We ran r2SCAN meta-GGA on a N–Mg defect pair (N_O–Mg_Al) in alpha-aluminum(III) oxide in R-3c, no. 167 (charge +1, C1 symmetry, atom: the defect's N, with 1 O, 2 Al and 1 Mg as neighbours) and found that its on-site force constant along the stiffest axis (all other atoms fixed) is 27.9 eV/Å², its on-site force constant along the intermediate principal axis (all other atoms fixed) is 20.0 eV/Å² and its lowest eigenvalue of the single-atom Hessian (all other atoms frozen) is 11.5 eV/Å².
We ran r2SCAN meta-GGA on B on C's site next to O on C's site in 3C-SiC in F-43m (3C polytype, charge +1, Cs symmetry, atom: the defect's O, with 4 Si as neighbours) and found that its on-site force constant along the stiffest axis (all other atoms fixed) is 11.3 eV/Å², its on-site force constant along the intermediate principal axis (all other atoms fixed) is 9.95 eV/Å² and its lowest eigenvalue of the single-atom Hessian (all other atoms frozen) is 7.61 eV/Å².
When an O–S defect pair (O_i–S_O) in monoclinic gallium sesquioxide (charge 0, at a 3-fold site of O, Cs symmetry, atom: the defect's O, with 1 S, 2 Ga and 3 O as neighbours) is calculated with r2SCAN meta-GGA, the on-site force constant along the stiffest axis (all other atoms fixed) is 46.4 eV/Å², the on-site force constant along the intermediate principal axis (all other atoms fixed) is 17.5 eV/Å² and the lowest eigenvalue of the single-atom Hessian (all other atoms frozen) is 7.51 eV/Å².
We ran r2SCAN meta-GGA on Ge on Zr's site next to Si on Zr's site in monoclinic ZrO2 in P21/c (charge 0, C1 symmetry, atom: the defect's Si, with 4 O as neighbours) and found that its on-site force constant along the stiffest axis (all other atoms fixed) is 42.2 eV/Å², its on-site force constant along the intermediate principal axis (all other atoms fixed) is 39.9 eV/Å² and its lowest eigenvalue of the single-atom Hessian (all other atoms frozen) is 26.9 eV/Å².
We ran r2SCAN meta-GGA on an O–Ti defect pair (O_i–Ti_Hf) in ferroelectric orthorhombic hafnium(IV) oxide (charge 0, at a 3-fold site of O, C1 symmetry, atom: the defect's O, with 1 O, 1 Ti and 2 Hf as neighbours) (remark: the structure may be metastable in r2SCAN) and found that its on-site force constant along the stiffest axis (all other atoms fixed) is 30.8 eV/Å², its on-site force constant along the intermediate principal axis (all other atoms fixed) is 12.0 eV/Å² and its lowest eigenvalue of the single-atom Hessian (all other atoms frozen) is 6.49 eV/Å².
When an O–Mg defect pair (O_As–Mg_Ga) in zincblende gallium monoarsenide (charge -2, Cs symmetry, atom: the defect's O, with 2 Ga and 1 Mg as neighbours) is calculated with r2SCAN meta-GGA, the on-site force constant along the stiffest axis (all other atoms fixed) is 15.2 eV/Å², the on-site force constant along the intermediate principal axis (all other atoms fixed) is 11.4 eV/Å² and the lowest eigenvalue of the single-atom Hessian (all other atoms frozen) is 2.66 eV/Å².